Computed values

r2SCAN+rVV10 predicts that monoclinic HfO2(11-1)/Ta(100) (remark: this method missed its lab check) has a static permittivity of the film along the normal of 16.8.

r2SCAN+rVV10 gives MgF2(110)/CoSi2(110) (remark: this method missed its lab check) a static permittivity of the film along the normal of 5.39.